DFT results

* interstitial H near the interface of Si2N2O on Si(001), 0.5 Å into the Si from interface 1, bonded to 1 Si at charge +1, bonded to 1 Si at charge -1: TASK (remark: one site in one model; includes a wider rearrangement of the stack; not converged with the cell's size; the same calculation in HSE06 missed its lab check) effective correlation energy U for defect charge q = 0 -0.56 eV
* Si vacancy near the 4H-SiC/nitrided SiO2 interface, polar faces, 3.2 Å into the 4H-SiC from interface 1, the Si face, (0001), of 4H-SiC against nitrided SiO2, at a site bonded to 4 C: TASK (remark: one site in one model; the defect moves or rebonds away from this site; its rebonding leaves an atom further out short of a bond; a broken-symmetry spin state; the same calculation in HSE06 missed its lab check) effective correlation energy U for defect charge q = +1 0.86 eV, effective correlation energy U for defect charge q = 0 -0.50 eV
* O vacancy near the interface of amorphous Al2O3 on single-layer MoS2, 2.8 Å from interface 2 in a-Al2O3, coordinated by 3 Al: HSE06+D3(BJ) (remark: one site in one model; a nearby site is lower; a lower state of another sort isn't counted; includes a wider rearrangement of the stack; a lower structure may be missing; this method missed its lab check) effective correlation energy U for defect charge q = +1 0.05 eV
* Zn on Al's site near the interface of amorphous Al2O3 on amorphous InGa3Zn2O8, 1.3 Å into the amorphous Al2O3 from interface 2, at a site bonded to 4 O: DFT-HSE06 (remark: one site in one model; involves a charge at which the stack's own anions bond to each other; a charge may be bound only by the small cell; this method missed its lab check) effective correlation energy U for defect charge q = 0 0.12 eV
* a Si vacancy near the interface of HfO2/SiO2 on Si(001), 4.4 Å into the Si from interface 1, the upper (001) face of Si against SiO2, at a site bonded to 4 Si: DFT-r2SCAN (remark: one site in one model; a nearby site is lower; a lower state of another sort isn't counted; the defect moves or rebonds away from this site; a broken-symmetry spin state; the same calculation in HSE06 missed its lab check) effective correlation energy U for defect charge q = -1 0.47 eV
* interstitial H near the interface of Si3N4 on the polar faces of GaN, 5.0 Å into the amorphous Si3N4 from interface 1, the Ga face, (0001), of GaN against Si3N4, bonded to 1 N at charge +1, bonded to 1 Si at charge -1: TASK (remark: one site in one model; its depth differs with its charge; the same calculation in HSE06 missed its lab check) effective correlation energy U for defect charge q = 0 -3.33 eV
* O_i in a melt-quenched a-InGaZnO4 model, dT/dt = -270 K/ps during the quench, at a site where it rests at charge 0 as a peroxide ion, with O bonded to Zn at 2.00 Å, In at 2.09 Å, and O bonded to In at 2.12 Å, Zn at 2.27 Å, Zn at 2.32 Å: DFT-HSE06 (remark: a learned potential made the glass; not checked against measurements, and a related check on crystals missed; a single hole may be bound too weakly; one site in one model; includes a lasting rearrangement of the glass) correlation energy U 0.14 eV
* interstitial H near the interface of HfO2 on In-terminated InP(001), 0.5 Å into the amorphous HfO2 from interface 2, the lower cation-terminated (001) face of InP against HfO2, bonded to 1 H at charge +1, bonded to 1 Hf + 1 In at charge -1: TASK (remark: one site in one model; the defect moves or rebonds away from this site; a charge may be bound only by the small cell; the same calculation in HSE06 missed its lab check) effective correlation energy U for defect charge q = 0 -0.14 eV